Calculated properties

| formula | space group | method | remark | result |
|---|---|---|---|---|
| GaTa3N6 | Pna21, no. 33 | DFT-r2SCAN | - | net magnetic moment 0.00 μB per atom |
| Pt2SnVSe6 | Pnnm | r2SCAN+rVV10 | the magnetic order is undecided | largest atomic moment 2.08 μB; magnetisation 0.04 T; size of the spin polarisation at Fermi level 28 %; lead of parallel spins over the best other order -27 meV per magnetic atom |